First-principles data

formula & space group & theory & remark & result \\
\hline
triclinic Sc7NbMo12O48 & P1 & r2SCAN & the magnetic order is undecided & net magnetic moment 0.0 μB per atom \\
rhombohedral La2NI2 & R-3m & r2SCAN+rVV10 & - & exfoliation energy 16.48 meV/Å² \\